First-principles data

Ge3C in R-3m, (11-20) surface, 9.1 Å film by BEEF-vdW => computed energy gap 0.00 eV